Calculated properties

When Ge5 Pb3 (R3m) is calculated with MACE-MPA-0 (machine-learned potential), the ΔE$_f$ is 0.17 eV/atom.
When O6 Ru2 Sb1 Sc1 (C2/m) is calculated with mBEEF (remark: doubtful: it includes the strain energy of another functional's geometry), the ΔE$_f$ is -1.28 eV/atom.